{"compound": "Hf0.5Zr0.5O2 (polar orthorhombic Pca2₁) doped with Y on 6.25% of the cation sublattice and charge-balanced by vacancies on 1.56% of O sites", "system": "Hf15Zr15Y2O63 SQS supercell, one configuration, matched to the polar phase's (001) plane at 0% biaxial strain, own lowest-energy orientation", "method": "DFT (PBEsol)", "remark": "not checked against measurements", "calculated band gap (counting any defect levels) [eV]": 3.40}
{"compound": "neutral Co atom interacting with a neutral Pd atom in vacuum", "system": "lowest-energy state found, with respect to the isolated atoms", "method": "scalar-relativistic CCSD(T)", "remark": "not checked against measurements", "interaction energy (0.3 Å apart) [eV]": 7946.2, "interaction energy (0.35 Å apart) [eV]": 5338.5, "interaction energy (0.4 Å apart) [eV]": 3704.7, "interaction energy (0.45 Å apart) [eV]": 2654.1, "interaction energy (0.5 Å apart) [eV]": 1952.4, "interaction energy (0.6 Å apart) [eV]": 1029.6}
{"compound": "bulk MgCl2", "space_group": "R-3m", "system": "etch reaction MgCl2(s) + pyridine(g) → MgCl2(py)(g) (py = pyridine)", "method": "HSE06-D3(BJ)//r2SCAN+rVV10", "remark": "only r2SCAN+rVV10 has a lab check's verdict", "overall reaction energy per atom removed [eV]": 1.27}
{"compound": "amorphous SiO2 with 4.1 OH per nm²", "system": "reaction O-H* + HfCl4 → O-HfCl3* + HCl at a full inhibitor layer of butanoic acid (bound by nPrCOOH + OH* → C4H7O2* + H2O; 3.4 per nm²), less one molecule per cell,, 1.45 nm² cell", "method": "rev-vdW-DF2//r2SCAN+rVV10", "remark": "not checked against measurements; one patch of a glass that a learned potential made; the separated products may be too high; the slab has a lower form", "reaction energy (from the separated reactants to the separated products) [eV]": -0.43}
{"compound": "low-density a-InGaZnO4 model with ρ = 5.53 g·cm⁻³", "system": "O atom (bonded to 2 In and 1 Ga; 2.63 Å from the defect) at interstitial H (charge -1; as a hydroxyl; nearest metals Zn at 2.4 Å, Zn at 2.5 Å, Zn at 2.6 Å, In at 3.3 Å and Ga at 3.4 Å)", "method": "HSE06 on r2SCAN geometries", "remark": "such values missed their lab check; a learned potential made the glass; it may ionize in a larger cell; metals trap two of the electrons, and in HSE06 such forms are almost never as stable as charge +1; includes a lasting rearrangement of the glass", "quadrupole coupling C_Q of ¹⁷O [MHz]": 5.06}
{"compound": "diamond (C)", "system": "substitutional Se, [defect] = 1×10²⁰ cm⁻³, q = +2, ignoring scattering from mobile carriers", "method": "r2SCAN + T-matrix and Boltzmann transport", "remark": "this method missed its lab check on dopants that give free carriers", "reduction of the lattice thermal conductivity at 300 K [%]": 75, "added thermal resistivity at 300 K [m K/kW]": 1.3}
{"compound": "Si3 W5", "space_group": "I4/mcm, No. 140", "system": "0.2 at% W above stoichiometry", "method": "RPBE + dilute-defect thermodynamics", "remark": "the same calculation in r2SCAN missed its lab check on diffusion in compounds", "effective activation energy at 300 °C of diffusion by the Si vacancy, formation plus migration (along c) [eV]": 1.40, "effective activation energy at 300 °C of diffusion by the W vacancy, formation plus migration (along c) [eV]": 3.21, "effective activation energy at 300 °C of diffusion by the Si interstitial, formation plus migration (along c) [eV]": 5.40}
{"compound": "amorphous mixed oxide of indium, gallium and zinc in the atomic proportions 2:1:2", "system": "O atom (neighbours Zn at 1.95 Å (which has 3 O), Zn at 1.99 Å (4 O), In at 2.07 Å (4 O); 2.84 Å from the defect) at an O vacancy holding one H (charge +1; as H on metal; the missing O was bonded to 1 In, 1 Ga and 2 Zn; nearest metals Zn at 2.0 Å, Zn at 2.0 Å, Ga at 2.2 Å, In at 2.9 Å and Zn at 3.1 Å)", "method": "DFT (r2SCAN)", "remark": "such values missed their lab check; a learned potential made the glass; includes a lasting rearrangement of the glass", "quadrupole coupling C_Q of ¹⁷O [MHz]": 2.09, "field-gradient asymmetry η": 0.63}
{"compound": "gallium zinc oxide (amorphous, 5 Ga per 1 Zn)", "system": "Zn atom (neighbours O at 1.86, 1.94 and 1.95 Å; nearest metal Ga at 3.13 Å; 2.93 Å from the defect) at interstitial H (charge +1; as a hydroxyl; nearest metals Ga at 2.5 Å, Ga at 2.5 Å, Zn at 2.6 Å, Zn at 2.9 Å and Ga at 3.1 Å)", "method": "HSE06 on r2SCAN geometries", "remark": "such values missed their lab check; a learned potential made the glass", "quadrupole coupling C_Q of ⁶⁷Zn [MHz]": 44.2, "field-gradient asymmetry η": 0.66}
{"compound": "amorphous mixed oxide of indium, gallium and zinc in the atomic proportions 3:1:1", "system": "O atom (bonded to 3 In and 1 Zn; 2.91 Å from the defect) at an O vacancy (charge 0; the missing O was bonded to 4 In; nearest metals In at 1.9 Å, In at 2.0 Å, In at 2.6 Å, In at 2.6 Å and In at 3.6 Å)", "method": "LAK on r2SCAN geometries", "remark": "such values missed their lab check; a learned potential made the glass", "quadrupole coupling C_Q of ¹⁷O [MHz]": 1.32}
{"compound": "Ti(CH3C(CH3)O) adsorbed on Si-terminated C54-TiSi2(111)", "method": "optB88-vdW//rev-vdW-DF2", "remark": "the same calculation in rev-vdW-DF2 missed its lab check", "formation energy (against Ti(s), CH4(g), H2O(g) and H2(g)) [eV]": 0.55}
{"compound": "one Ca atom on free-standing pristine monolayer h-BN", "system": "where it lands, in a periodic sheet of 72 atoms", "method": "r2SCAN+rVV10", "highest filled level relative to the vacuum (on the atom's side) [eV]": -3.71, "lowest empty level relative to the vacuum (on the atom's side) [eV]": -1.71}
{"compound": "CoSi2", "space_group": "Fm-3m", "system": "(111) surface, outer planes as cut: Co/Si/Si/Co at depths of 0.0/0.8/2.3/3.1 Å", "experiment": "CoSi2 (Fm-3m): work function = 4.55 eV (polycrystal)", "method": "r2SCAN+rVV10//rev-vdW-DF2", "remark": "not checked against measurements", "work function [eV]": 4.23}
{"compound": "reaction HCl + Y(OH)2(OYF(OH)(H2O))(H2O) → YFCl(OH)(H2O) + Y(OH)3(H2O) in water", "system": "pure water as a continuum only, non-dissociated solutes at 1 mol/L", "method": "r2SCAN-D4/SMD//B3LYP-D4", "remark": "checked against only a few measurements", "Gibbs energy of reaction at 25 °C [kJ/mol]": -33.6}
{"compound": "reaction Mo(N(CH3)2)4* → Mo(N(CH3)2)3* + N(CH3)2* on Si-terminated tetragonal MoSi2(112) precovered with 15.7 Si per nm²", "system": "periodic surface cell of 1.65 square nanometres", "method": "harmonic transition-state theory on RPBE//rev-vdW-DF2", "remark": "the surface itself rearranges; an adsorbed state may be short-lived; the layer rearranges into a lower form than its reference; the barrier may be too high, as the path starts above the reactants' lowest state; the search may have missed a lower arrangement of the layer; the layer is metastable", "log10 of the backward rate constant in s⁻¹ (300 °C, per site at unit coverages)": -9.2}
{"compound": "MnP-type NiSi", "space_group": "Pnma", "system": "r2SCAN structure, axes b < a < c", "method": "PBEsol + Boltzmann transport with a constant mean free path", "remark": "not checked against measurements", "transverse orbital magnetoresistance Δρ/ρ (averaged over three axes, with field times mean free path at 100 T nm) [%]": 1.2, "transverse orbital magnetoresistance Δρ/ρ (averaged over three axes, with field times mean free path at 1000 T nm) [%]": 26, "longitudinal orbital magnetoresistance Δρ/ρ (averaged over three axes, with field times mean free path at 100 T nm) [%]": 0.38, "longitudinal orbital magnetoresistance Δρ/ρ (averaged over three axes, with field times mean free path at 1000 T nm) [%]": 8.7}